Computed values

formula; space group; case; method; remark; result
CuSe2; Pnnm, #58; (1 0 0) slab, 12.4 Å film; LDA; -; density of states within about 0.2 eV of the Fermi level 0.467 states/eV per atom
GeNiPdSi; -; thin film exposing the (100) face, about 8 Å thick (on the ordered crystal's own axes), with Ta for the outermost Ge; optB88-vdW; -; density of states within about 0.2 eV of the Fermi level 0.508 states/eV per atom
Ge2IrNiPd2; P4/nmm, #129; (1 0 0) slab, 5.6 Å film; PBEsol; -; density of states within about 0.2 eV of the Fermi level 0.574 states/eV per atom
FeNi4; Immm, #71; (0 0 1) slab, 6.1 Å film; LDA; -; "density of states within about 0.2 eV of the Fermi level 1.758 states/eV per atom; spin polarisation near the Fermi level -65.25 %; largest spin moment on one atom 2.429 μB"
GeSiTaTi; Cm, #8; (0 1 0) slab, 5.4 Å film; PBE; -; density of states within about 0.2 eV of the Fermi level 0.840 states/eV per atom
EuGe2-type CaSi2; -; (11-20) slab, 3.9 Å film; PBEsol; -; density of states within about 0.2 eV of the Fermi level 0.414 states/eV per atom
STi; P63/mmc, #194; (10-10) slab, 13.8 Å film; r²SCAN; -; density of states within about 0.2 eV of the Fermi level 0.918 states/eV per atom
D019 SnTi3; P63/mmc, #194; (0001) slab, 9.4 Å film; RPBE; -; density of states within about 0.2 eV of the Fermi level 1.459 states/eV per atom
W2Mo; Fmmm; (001) surface, 6.7 Å film; PBEsol; -; density of states within about 0.2 eV of the Fermi level 0.914 states/eV per atom
CHfN2Ti2; I4/mmm, #139; -; PBEsol; -; "density of states within about 0.2 eV of the Fermi level 0.363 states/eV per atom; shear modulus (Hill average) 197.4 GPa; Young's modulus (Hill average) 478.0 GPa; elastic constant C11 509.6 GPa; elastic constant C12 170.2 GPa; elastic constant C13 117.6 GPa"
Co; Fm-3m, #225; (1 1 0) slab, 7.5 Å film; r²SCAN+rVV10; -; "density of states within about 0.2 eV of the Fermi level 0.918 states/eV per atom; spin polarisation near the Fermi level -66.06 %; largest spin moment on one atom 2.070 μB"
SrSi2; R-3m; (11-20) surface, 3.9 Å film; PW91; doubtful; density of states within about 0.2 eV of the Fermi level 0.294 states/eV per atom